HSE06 gives Na2BeSiO4 (P21/c) a calculated direct gap Eg^dir of 6.66 eV.
HSE06 predicts that Ca3Bi2Te6 (R-3m) has a calculated direct gap Eg^dir of 1.35 eV.
HSE06 gives ordered Mg0.2Cd0.8O (I-4) a calculated direct gap Eg^dir of 1.63 eV.
HSE06 gives orthorhombic La2CoO4 a calculated direct gap Eg^dir of 3.07 eV and a calculated energy gap including spin-orbit interaction of 3.05 eV.